DFT results

At the HSE06 hybrid DFT level, LiInHf2S6 (I41/amd) shows a computed least direct gap of 2.32 eV.

At the r2SCAN meta-GGA level, a (0001) slab of Ir$_{3}$Os (P6$_{3}$/mmc) shows a surface energy of 2.5 J/m2.

According to r2SCAN+U+rVV10, Cr9Si2O15(CH3)2(BO3) (P3) has a volume of 11 Å³/atom.

At the HSE06 hybrid DFT level, Bi$_{2}$Na$_{7}$Nb$_{5}$O$_{21}$ (R3) shows a computed band gap of 3.1 eV.

According to r2SCAN meta-GGA, MgN$_{4}$Re$_{2}$ (Pnnm) has a formation energy of -0.5 eV/atom.

According to r2SCAN meta-GGA, RbNa2Pd3P2 (R-3m) has a formation energy of -0.5 eV/atom.

According to r2SCAN meta-GGA, MgO (P63/mmc) has a shear modulus of 123 GPa and a Young's modulus of 296 GPa. Experimentally, MgO (Fm-3m) has a Young's modulus of 310 GPa (ceramic, 298 K). Experimentally, MgO (periclase, Fm-3m) has a shear modulus of 131 GPa (298 K, VRH aggregate from single-crystal moduli).

According to r2SCAN meta-GGA, AsB$_{2}$BiO$_{6}$ (P1) has a computed band gap of 3.8 eV.

At the a search for surface states (r2SCAN) level, AlIn$_{2}$P$_{3}$ (Cmc2$_{1}$) (remark: may differ on a face or cut of like energy) shows a computed semilocal surface band gap of 1.92 eV.

According to r2SCAN meta-GGA, a (021) slab of Ga$_{5}$IrReSi (C2/m) has a surface energy of 1.0 J/m2.

According to r2SCAN+rVV10, a (001) slab of defect-spinel Al$_{2}$S$_{3}$ has an ionization potential of 6.0 eV.

At the r2SCAN meta-GGA level, rock-salt MnO (Fm-3m) shows a computed least direct gap of 2.35 eV.

At the r2SCAN meta-GGA level, a (11$\bar{2}$0) slab of ε-OTi shows a surface energy of 1.9 J/m2.

According to r2SCAN meta-GGA, HfTi2O6 (P-31m) has a magnetic moment of 0.0 μB/atom.

At the r2SCAN meta-GGA level, a (201) slab of Pt$_{3}$Ta (P2$_{1}$/m) shows a work function of 5.1 eV.

According to r2SCAN meta-GGA, GeS$_{4}$SeZr$_{2}$ (R3m) has a density of 3.87 g/cm³, an energy above competing phases of 16 meV/atom and a cohesive energy of 5.08 eV/atom.

According to r2SCAN meta-GGA, a (111) slab of Cs$_{2}$S$_{3}$Sn (Cmcm) has an ionization potential of 4.6 eV.

At the r2SCAN+rVV10 level, CsBeAlTe3 (C2/c) shows a volume of 33 Å³/atom.

At the r2SCAN meta-GGA level, Ta2Ni3Pd3 (P4mm) shows a bulk modulus of 235 GPa.

According to r2SCAN meta-GGA, AcB$_{2}$C (R$\bar{3}$m) has a formation energy of -0.4 eV/atom.

According to r2SCAN meta-GGA, PRu (P2$_{1}$3) has a formation energy of -0.5 eV/atom.

According to r2SCAN+rVV10, CuCdZnTe3 (C2/m) has a volume of 28 Å³/atom.

According to r2SCAN+rVV10, CsBH4 (F-43m) has a bulk modulus of 14 GPa.

According to a search for hops corrected in HSE06 (with a learned potential, which alone relaxed some or all structures), double perovskite Ba$_{2}$InO$_{6}$Ta (ion: H, by: interstitial, directions: 3) has a migration barrier for interstitial H in all three directions, by HSE06 of 0.44 eV.